orthorhombic HgZn2Te3 (Imm2) was studied in HSE06+D3, where its magnetic moment equals 0.0 μ_B/atom. tetragonal Ta8Os (I4/mmm) was studied in r²SCAN, where its magnetic moment equals 0.0 μ_B/atom. Bi4CdTe7 (P-3m1) was studied in r2SCAN+D4, where its magnetic moment equals 0.0 μ_B/atom. Within LDA, W5Si3 (I4/mcm) is found to have a magnetic moment of 0.0 μ_B/atom. Within r²SCAN, tetragonal CaZrSb (P4/nmm) is found to have a magnetic moment of 0.0 μ_B/atom. Within r2SCAN+U, monoclinic Ni8CrRh15O32 (Cm) (remark: the magnetic order is undecided) is found to have a magnetic moment of 0.0 μ_B/atom. orthorhombic Rh3SbTe (Cmcm) was studied in r2SCAN+rVV10 (remark: the magnetic order is undecided), where its magnetic moment equals 0.1 μ_B/atom. CaSmGa (Pnma) was studied in r²SCAN (remark: 4f moments left out), where its magnetic moment equals 0.0 μ_B/atom. rhombohedral HgGa2Se2 (R-3m) was studied in rev-vdW-DF2, where its magnetic moment equals 0.0 μ_B/atom. Within r2SCAN+rVV10, monoclinic NbOBr2Cl (C2) is found to have a magnetic moment of 0.0 μ_B/atom. TaON (C2/m) was studied in r2SCANh, where its magnetic moment equals 0.0 μ_B/atom. Zr4FeN2 (Cmcm) was studied in r²SCAN, where its magnetic moment equals 0.0 μ_B/atom. Within r²SCAN, monoclinic Co16Ru47Cd (Cm) is found to have a magnetic moment of 0.0 μ_B/atom. Within r2SCAN+rVV10, orthorhombic Ba4Sb4Te11 (Pnnm) is found to have a magnetic moment of 0.0 μ_B/atom. tetragonal Mg4VO5 (I4/m) was studied in r2SCAN+rVV10, where its magnetic moment equals 0.0 μ_B/atom. Within r²SCAN, tetragonal La2Au5Sn3 (P-4m2) is found to have a magnetic moment of 0.0 μ_B/atom.